DFT results

PBEsol predicts that Pt5NiPdSi2 (space group I-4m2) has a volume of 15.6 Å³/atom.
HSE06 predicts that HfCr2TiN2 (space group Pm) (remark: doubtful) has a net magnetization of 0.34 Bohr magnetons per atom.
HSE03 predicts that Ba4Zn6TlCdSn8 (space group I-42m) has an electronic DOS in a window of about ±0.4 eV centered on the Fermi energy of 0.256 states/eV per atom.
r2SCAN gives CoAl7 (space group Fm-3m) a volume of 14.6 Å³/atom.
TM gives Sr2LiAgIn4Pb2 (space group Amm2) a computed bandgap energy of 0.00 eV.
N12 predicts that MgCePd2P2 (space group P-3m1) has an E_f of -1.02 eV/atom.
OFR2 predicts that Co2AgSb4 (space group R-3m) (remark: doubtful: it includes the strain energy of another functional's geometry) has an E_f of -0.01 eV/atom.
PBEsol gives Ca3Zn3Hg (space group Imm2) an E_f of -0.30 eV/atom.